DFT results

With r2SCAN+rVV10, we obtain for Hf(OEt)4 adsorbed on hydroxylated α-Al2O3(0001), with 15.3 bridging OH per nm² (undissociated, 0.73 molecules/nm²) (remark: not checked against measurements; counts from the monomer, though the vapour can be largely dimers) a ΔE_ads (negative means binding) of -2.02 eV.